{"formula": "Ba2CoB6O12", "sg": "R-3", "case": "Vac_{B}^{0} defect, B-rich conditions", "xc": "r²SCAN+U", "defect formation enthalpy ΔH_f [eV]": 8.7}
{"formula": "tetragonal AgTaO3(101)", "case": "terminated by O over AgTaO, from the bulk band edges", "xc": "DFT-r2SCAN", "electron affinity [eV]": 4.3}
{"formula": "Sc4Pt3Zn", "sg": "R-3m", "case": "(10-11) surface, ending in half a plane of Zn over Sc", "xc": "DFT-r2SCAN", "surface energy [J/m^2]": 1.4}
{"formula": "Li3SbO4", "sg": "P2/c", "case": "N_{O} defect, 4g (0.28, 0.4, 0.51)", "xc": "DFT-HSE06", "(0/+) defect level above the top of the valence band [eV]": 0.98, "(0/+) defect level below the bottom of the conduction band [eV]": 4.17, "(-/0) defect level above the top of the valence band [eV]": 2.22, "(-/0) defect level below the bottom of the conduction band [eV]": 2.92}
{"formula": "LaAgOTe", "sg": "P4/nmm", "case": "F_{Te} defect", "xc": "r²SCAN with HSE06 band edges", "remark": "further charges may be stable", "zero-phonon transition energy for electron capture by the q = 0 defect [eV]": 1.55, "relaxation energy for electron capture in charge state 0 [eV]": 0.41, "average phonon energy ⟨ħω⟩ for electron trapping at a defect of charge 0 [meV]": 15, "S (Huang–Rhys, lower bound) for e⁻ capture at q = 0": 26.9, "classical ΔE_b for nonradiative electron capture at charge 0 [eV]": 0.78, "free-to-bound emission peak (radiative electron capture, initial q = 0) [eV]": 1.14}
{"formula": "SrIrIn4(101)", "sg": "Pmma", "case": "terminated by half a layer of In over Sr", "xc": "DFT-r2SCAN", "work function Φ [eV]": 3.5}
{"formula": "Cu2MgSiS4", "sg": "Pmn21", "case": "F_{S} defect, site at 0 0.36 0.89, multiplicity 2, Wyckoff letter a", "xc": "DFT-HSE06", "(-/+) defect level above the top of the valence band [eV]": 1.73, "(-/+) defect level below the bottom of the conduction band [eV]": 1.34}
{"formula": "Bi2CoO3(SO4)", "sg": "Pbcm", "case": "(100) surface plane, terminated by half a layer of O over S, half a layer of O and 2 O, from the bulk band edges", "xc": "r²SCAN+U+rVV10", "electron affinity [eV]": 4.3}